Crystal	Case	Theory	Remark	log10 of the equilibrium fractional coverage by the intact molecule at 250 °C, ignoring reactions
OH-terminated amorphous SiO$_{2}$ (4.1 OH nm⁻²)	aniline adsorbed, 1.45 nm² surface unit cell, gas-phase pressure of 10 Pa	transition-state theory on HSE06-D3(BJ)//r2SCAN+rVV10	not checked against measurements; one patch of a glass that a learned potential made; the slab has a lower form	-2.8
amorphous Si$_{3}$N$_{4}$, surface groups: 4.3 NH$_{2}$/nm² + 4.3 NH/nm²	Hf(NO3)4 adsorbed, 1.16 nm² surface unit cell, gas-phase pressure of 10 Pa	transition-state theory on optB88-vdW//r2SCAN+rVV10	not checked against measurements; one patch of a glass that a learned potential made; the slab has a lower form	0.0